Computed values

formula, theory, energy relative to the rutile phase [meV/atom]
cotunnite-type magnesium hydride, PBEsol, 48.08